First-principles data

rev-vdW-DF2 predicts that Si in place of one Rh atom in the top plane of the Rh(110) surface has a height of Si above the clean surface's top atoms of -0.20 Å, a displacement of Si from the lattice site of 0.20 Å, a distance from Si to the nearest Rh of 2.43 Å, a Bader charge of Si of 0.62 e and a largest displacement of a host atom of 0.07 Å.